Computed values

| formula | symmetry | system | method | maximum atomic magnetic moment [μ_B] | minimum atomic magnetic moment m$_{min}$ (negative when opposite to the largest moment) [μ_B] | net magnetic moment per 40-atom cell (sum of atomic moments) [μ_B] |
|---|---|---|---|---|---|---|
| titanium aluminide (TiAl) | P4/mmm, No. 123 | suspended 1.71 nm diameter [110]-oriented nanowire, Miller indices of the 4-atom cell, 40 atoms per periodic unit, composition Al$_{20}$Ti$_{20}$ | PBEsol on rescaled r2SCAN geometries | 0.68 | -0.04 | 3.46 |